Calculated properties

Q: What does TM give for FePt5 (P4/mmm) (spins parallel)?
A: The DOS within ~0.4 eV of EF is 1.162 states/eV per atom, the near-EF spin polarization is -1.92 % and the largest local magnetic moment (spin contribution) is 2.993 μ_B.

Task: estimate the mBEEF result for pyrochlore PbSnO3 (at 6 GPa).
Answer: DOS within ~0.4 eV of EF 0.554 states/eV per atom

Q: What does r2SCAN give for Ir4Pt6Ni2CuAu3 (P1) (at 3 GPa)?
A: The DOS within ~0.4 eV of EF is 1.058 states/eV per atom.

Task: estimate the r2SCAN result for Re2Co3Zn (P-3m1).
Answer: DOS within ~0.4 eV of EF 0.595 states/eV per atom, near-EF spin polarization 28.55 % and largest local magnetic moment (spin contribution) 1.735 μ_B

Task: estimate the LDA result for WSn3Se8 (P3m1) (remark: doubtful: the average over energy may be far from the value at the Fermi level itself, and can even change the other way).
Answer: DOS within ~0.4 eV of EF 0.259 states/eV per atom

Task: estimate the r2SCAN result for Hf3Ta5N8 (Amm2).
Answer: DOS within ~0.4 eV of EF 0.320 states/eV per atom, Hill shear modulus 195.7 GPa, isotropic Young's modulus in the Voigt–Reuss–Hill (VRH) scheme 488.6 GPa, Poisson's ratio (Voigt–Reuss–Hill average) 0.248, polycrystalline longitudinal elastic wave velocity vl 6.298 km/s and isotropic aggregate VS 3.644 km/s

Task: estimate the r2SCAN result for TaNb5C6 (Amm2) (on the lattice of TaNb5N6).
Answer: DOS within ~0.4 eV of EF 0.676 states/eV per atom

Q: What does PBEsol give for MnGaSn (I4/mmm) (no spin)?
A: The DOS within ~0.4 eV of EF is 1.111 states/eV per atom and the energy difference ΔE with respect to the ferromagnetically initialised state is 231.4 meV per Mn atom.

Task: estimate the LDA result for Cu2Ge (Pnma).
Answer: DOS within ~0.4 eV of EF 0.302 states/eV per atom and energy per atom referenced to the Fm-3m structure -93.42 meV/atom

Task: estimate the HSE06 result for TiMoGe (Pnma).
Answer: DOS within ~0.4 eV of EF 0.362 states/eV per atom

Q: What does HSE06 give for Nb2Mo5W5 (P2/c) (-0.5% biaxial strain in the (001) plane)?
A: The DOS within ~0.4 eV of EF is 0.367 states/eV per atom, the strain-induced change in total energy is 1.529 meV/atom and the mean in-plane stress (negative in compression) is -2.999 GPa.

Task: estimate the PBEsol result for CsTlRuBr6 (P42/mmc).
Answer: DOS within ~0.4 eV of EF 0.475 states/eV per atom, near-EF spin polarization -73.27 %, largest local magnetic moment (spin contribution) 1.338 μ_B and E − E(F-43m ordering) -3.270 meV/atom